Calculated properties

compound	symmetry	system	theory	remark	result
Y3Sc2InN6	P3m1, #156	-	PET-OMat-S (machine-learned potential)	-	E_f -1.5 eV atom⁻¹
Hf3Zr2Se10	P-3m1	-	DFT-PBEsol	doubtful: the gap is so narrow that the bands may be crossed or inverted	calculated electronic band gap 0.1 eV
LaInO3	R-3c, #167	+2% [0001] uniaxial strain, lateral dimensions fixed	DFT-PBEsol	-	strain energy 3.128 meV/atom; σ (uniaxial, tension positive) 3.617 GPa
Nb6AlSb	Pm-3	-	DFT-PBE	-	density of states within about 0.2 eV of the Fermi energy 1.347 states/eV per atom
B2Al2N3P	Pm, #6	-	HSE06@PBE	-	calculated electronic band gap 2.2 eV
SnSi5C6	P3m1, #156	-	GFN1-xTB (tight binding)	-	bulk modulus 201 GPa
ordered Sc0.5Al0.5N	P3m1, #156	-	MACE-MPA-0 (machine-learned potential)	-	average volume per atom 12 Å3/atom
AuScGa2	Fm-3m, #225	-	DFT (r2SCAN)	-	average volume per atom 17 Å3/atom
Ag2NiSn	Pmmn	-	WC	-	density of states within about 0.2 eV of the Fermi energy 0.424 states/eV per atom
ordered Hf0.5Zr0.5TaSi2	Pmm2, #25	biaxial ε∥ = +2%, (001) plane	DFT (r2SCAN)	-	maximum distance from Si to its first-shell neighbors 3.102 Å; εzz (z normal to the (001) plane) -2.363 %
WS2	-	2D form	DFT-PBE	-	a 3.200 Å; lattice parameter b 5.723 Å; average nearest-neighbor distance 2.427 Å; thickness d from the bottommost to the topmost atom 3.492 Å; shortest W–X distance (X in the first shell) 2.404 Å; maximum distance from W to its first-shell neighbors 2.776 Å
AsAl2BN4	Cm, #8	at 6 GPa	DFT-PBEsol	-	mh* (harmonic average over directions) 0.978 m_0